First-principles data

Si2N2O on Si(001), Si dangling bond (backed by three Si, a centre of the Pb family) with N in place of the Si near the interface, 0.9 Å into the Si from interface 1
functional: TASK
remark: one site in one model; one charge is only metastable; the same calculation in HSE06 missed its lab check
Et − Ev (-1/-2), Si: 1.03 eV

regular Si–O bond near the SiO2/Al0.25Ga0.75N interface on the polar faces, 1.4 Å into the amorphous SiO2 from interface 2, the N face, (000-1), of Al0.25Ga0.75N against SiO2, total charge 0, reaction: Si-O + H2 → Si-H + H-O
functional: RPBE
remark: one path at one site in one model; the bonds that change differ from those named; the reactants have a lower arrangement; not checked against measurements
forward barrier height: 3.08 eV

a-InGaZnO (In:Ga:Zn = 1:2:1), O atom (bonded to 2 Ga and 1 Zn; 2.48 Å from the defect) at interstitial H (charge -1; as a hydroxyl; nearest metals Ga at 2.3 Å, Ga at 2.4 Å, In at 2.5 Å, Ga at 2.6 Å and In at 2.9 Å)
functional: r²SCAN
remark: such values missed their lab check; a learned potential made the glass; metals trap two of the electrons, and in HSE06 such forms are almost never as stable as charge +1; includes a lasting rearrangement of the glass
¹⁷O quadrupole coupling C_Q (eQV_zz/h): 5.86 MHz
η (EFG): 0.27

the second transition state in the aqueous cleavage of the Si-N bond of Si(OH)3-NHSiH3 (a cluster model of silicon nitride) by HF2⁻, 2 further explicit waters, etchant at 1 mol/L, associative path; at this point: 2 H transfers
functional: B3LYP-D4/C-PCM
Si–N distance to the leaving group: 1.817 Å
imag. freq. (abs. value): 1060 1/cm

amorphous InGaZnO4 of low density (4.75 g/cm³), O atom (bonded to 1 In and 2 Ga; 3.21 Å from the defect) at an O vacancy holding two H (charge 0; as two H on metals; the missing O was bonded to 1 In and 3 Zn; nearest metals Zn at 1.8 Å, In at 1.9 Å, Zn at 2.0 Å, Zn at 3.2 Å and Zn at 3.2 Å)
functional: r²SCAN
remark: such values missed their lab check; a learned potential made the glass; includes a lasting rearrangement of the glass
¹⁷O quadrupole coupling C_Q (eQV_zz/h): 5.71 MHz
η (EFG): 0.35

monoclinic zirconia, O vacancy adjacent to Cl at the O position (V_{O}–Cl_{O}), charge 0, spin 1/2, on the O site with 3 Zr at a mean 2.09 Å and the O site with 3 Zr at a mean 2.09 Å, about C1 symmetry, nucleus: Zr with 5 O at 2.11 to 2.34 Å and 1 Cl at 2.42 Å, with the most spin
functional: DD-PBE0 on HSE06 geometries
remark: hardly checked against measurements for such a metal; the orbital term is left out, and may be large; the isotropic part lacks core polarization
axial hyperfine parameter b of ⁹¹Zr (defined by A∥ = a + 2b): 12.1 MHz

C on Si's site near the interface of SiO2 on Si3N4, 1.8 Å into the amorphous SiO2 from interface 2, at a site bonded to 1 N + 3 O
functional: TASK
remark: one site in one model; a metastable level in HSE06; includes a wider rearrangement of the stack; its depth differs with its charge; the same calculation in HSE06 missed its lab check
-1/-2 trap level above the valence band edge of amorphous Si3N4: 1.76 eV

conversion of In(OH)2(NHInF2(H2O))(H2O) into In(OH)2(NH2)(H2O) and InF2(OH)(H2O) by reaction with H2O in water, un-ionized molecules at 1 M in pure water, without explicit solvation
functional: DLPNO-CCSD(T)/CBS//B3LYP-D4 plus ωB97M-V/SMD solvation
remark: checked against only a few measurements
ΔG of reaction (25 °C): 10.3 kJ/mol